Computed values

compound & system & theory & remark & adsorbed-product state energy with respect to the isolated reactants (with annealing of the surface) [eV] \\
\hline
bare Ru(0001) & reaction PhSH → SPh* + H* (by S-H scission; PhSH = benzenethiol), 1.01 nm² cell & r²SCAN+rVV10 & not checked against measurements & -5.01 \\